Al1 Cu4 In1 S6 [Cm, No. 8] / PBEsol / density of states within about 0.4 eV of the Fermi level: 0.493 states/eV per atom
Cu3 Mg1 Ni3 Sc5 [Imm2, No. 44] / r2SCAN / density of states within about 0.4 eV of the Fermi level: 0.626 states/eV per atom
Mg2In3MnS8 [R-3m] / PBEsol / density of states within about 0.4 eV of the Fermi level: 0.176 states/eV per atom / spin polarisation near the Fermi level: 60.03 % / largest spin moment on one atom: 3.569 μB
Al7 As8 In1 [P$\bar{3}$m1, No. 164] / r2SCAN / density of states within about 0.4 eV of the Fermi level: 0.216 states/eV per atom
Ba3Sc2Cr2As2O5 [I4/mmm] / PBEsol / density of states within about 0.4 eV of the Fermi level: 0.287 states/eV per atom / largest spin moment on one atom: 2.593 μB
Ge3 U1 [Pm$\bar{3}$m, No. 221] / WC / density of states within about 0.4 eV of the Fermi level: 1.097 states/eV per atom
URu2Si2 [I4/mmm] / r2SCAN (remark: not the ground state) / density of states within about 0.4 eV of the Fermi level: 0.810 states/eV per atom / largest spin moment on one atom: 2.131 μB [experiment: ordered moment 0.03 μB (for U, low temperature ordered moment)]
Cr2 N4 Ti1 Zr1 [C2/m, No. 12], parallel magnetic moments / r²SCAN-L / density of states within about 0.4 eV of the Fermi level: 0.247 states/eV per atom / spin polarisation near the Fermi level: -73.07 % / largest spin moment on one atom: 2.327 μB
In2 O5 Sr3 Te1 [P4/mmm, No. 123] / AM05 / density of states within about 0.4 eV of the Fermi level: 0.074 states/eV per atom
C3 Si1 W8 [R$\bar{3}$m, No. 166] / PBEsol / density of states within about 0.4 eV of the Fermi level: 0.595 states/eV per atom
Ba6 In3 Mg1 Zn2 [Immm, No. 71] / r²SCAN+SOC / density of states within about 0.4 eV of the Fermi level: 0.743 states/eV per atom
Ba1 Mn1 O6 Os1 [P$\bar{3}$1m, No. 162] / TASK / density of states within about 0.4 eV of the Fermi level: 0.434 states/eV per atom / spin polarisation near the Fermi level: 34.50 % / largest spin moment on one atom: 2.807 μB
Al2 Fe9 Ga1 [C2/m, No. 12], Immm-type ordering / r2SCAN / density of states within about 0.4 eV of the Fermi level: 0.756 states/eV per atom / spin polarisation near the Fermi level: -52.51 % / largest spin moment on one atom: 2.504 μB
CrBiS2 [R-3m] / r²SCAN+rVV10 / density of states within about 0.4 eV of the Fermi level: 0.131 states/eV per atom / largest spin moment on one atom: 2.867 μB
C1 Cr1 N2 Ti2 [Fmm2, No. 42], at 12 gigapascals / r²SCAN+rVV10 / density of states within about 0.4 eV of the Fermi level: 0.253 states/eV per atom / largest spin moment on one atom: 2.205 μB
C6 Ge2 Si5 Sn3 [P3m1, No. 156] / LDA / density of states within about 0.4 eV of the Fermi level: 0.147 states/eV per atom
Ni5 Pt7 [Pmm2, No. 25], (010) in-plane biaxial strain of -1% / r2SCAN / density of states within about 0.4 eV of the Fermi level: 0.825 states/eV per atom / spin polarisation near the Fermi level: -39.02 % / largest spin moment on one atom: 1.078 μB
V12Cu3Ni [I4/mmm], on the lattice of Ti12Cu3Ni / PBEsol / density of states within about 0.4 eV of the Fermi level: 1.582 states/eV per atom
C2 Co5 Ga1 [Immm, No. 71], (001) in-plane biaxial strain of -0.5% / PBEsol / density of states within about 0.4 eV of the Fermi level: 0.840 states/eV per atom / largest spin moment on one atom: 0.941 μB / mean in-plane stress, positive in tension: -1.747 GPa
Pd5Ag2Cu2Sn3 [Imm2] / HSE06 / density of states within about 0.4 eV of the Fermi level: 0.296 states/eV per atom
Al3 In3 P5 Sb1 [P3m1, No. 156], (10$\bar{1}$0) in-plane biaxial strain of -1.5% / HSE06 / density of states within about 0.4 eV of the Fermi level: 0.042 states/eV per atom
Mo2 S8 Ta1 Zr1 [Pmm2, No. 25], (010) in-plane biaxial strain of +2% / rev-vdW-DF2 / density of states within about 0.4 eV of the Fermi level: 0.546 states/eV per atom / energy relative to the unstrained cell: 9.890 meV/atom / mean in-plane stress, positive in tension: 4.193 GPa
As2 Ga3 P1 [C2/m, No. 12], ordering with C2/m symmetry, 50% of pairs unlike / PBEsol / density of states within about 0.4 eV of the Fermi level: 0.456 states/eV per atom / energy relative to the C2/m order with 56% unlike pairs: -4.413 meV/atom
V2MoS8 [Cmm2], at 0.5 GPa / r²SCAN+D3(BJ) / density of states within about 0.4 eV of the Fermi level: 0.318 states/eV per atom
Ba1 Ca1 Ir2 O8 [C2, No. 5] / SOGGA / density of states within about 0.4 eV of the Fermi level: 0.596 states/eV per atom / spin polarisation near the Fermi level: 41.26 % / largest spin moment on one atom: 0.492 μB
As1 Bi1 Se1 [Pnma, No. 62] / r2SCAN / density of states within about 0.4 eV of the Fermi level: 0.079 states/eV per atom
Fe2Pt3Pd7 [C2/m], on the lattice of Fe2Pt3Ni7 / SOGGA / density of states within about 0.4 eV of the Fermi level: 0.929 states/eV per atom / spin polarisation near the Fermi level: -18.91 % / largest spin moment on one atom: 3.000 μB
WV2CN2 [Fmmm], on the lattice of CrV2CN2 / HSE06 / density of states within about 0.4 eV of the Fermi level: 0.574 states/eV per atom
Mg4 Ni3 Pd3 Ta2 [P4/mmm, No. 123] / PBEsol / density of states within about 0.4 eV of the Fermi level: 0.532 states/eV per atom
Mo5Ge3 [I4/mcm], +1.5% uniaxial strain along [001], other dimensions held / HISS / density of states within about 0.4 eV of the Fermi level: 0.488 states/eV per atom
Np3 Se4 [I$\bar{4}$3d, No. 220] / MVS / density of states within about 0.4 eV of the Fermi level: 0.448 states/eV per atom / spin polarisation near the Fermi level: 56.56 % / largest spin moment on one atom: 4.076 μB
NbW3S2Se6 [P-6m2] / MS0 / density of states within about 0.4 eV of the Fermi level: 0.190 states/eV per atom